Simulation summary

Q: What does HLE16 give for AlPGeS (No. 156)?
A: The theoretical lowest direct bandgap is 2.353 eV.

Q: What does DD-RSH-CAM give for Ca₃Ga₂O₆ (No. 139) (uniaxial [100] strain of +2%)?
A: The theoretical lowest direct bandgap is 5.468 eV and the median optical transition energy is 11.99 eV.

Task: estimate the hybrid DFT (HSE06) result for Mg3S2Se (P63mc) (at 2 GPa).
Answer: theoretical lowest direct bandgap 4.095 eV and median optical transition energy 7.890 eV

Q: What does DFT-PBEsol give for Na₂MgSnSSe₃ (No. 8)?
A: The theoretical lowest direct bandgap is 1.130 eV.

Task: estimate the DFT (r2SCAN) result for chalcopyrite AgAlSe2 (I-42d) (+1% biaxial strain in the (001) plane).
Answer: theoretical lowest direct bandgap 1.766 eV
Experiment gives unstrained AgAlSe2 (chalcopyrite, I-42d) a band gap of 2.55 eV.

Q: What does DD-r2SCANH give for HgCN2 (P21/c)?
A: The theoretical lowest direct bandgap is 3.811 eV and the median optical transition energy is 8.502 eV.

Q: What does DFT-PBEsol give for HfZr₂Pt₄Bi₄ (No. 121) (+1.12% [100]/[001] shear strain) (remark: doubtful: the gap is so narrow that the bands may be crossed or inverted)?
A: The theoretical lowest direct bandgap is 0.535 eV.

Q: What does DD-r2SCANH give for 2H-silver aluminate ((112̄0) in-plane biaxial strain of +2.4%)?
A: The theoretical lowest direct bandgap is 4.009 eV and the median optical transition energy is 6.839 eV.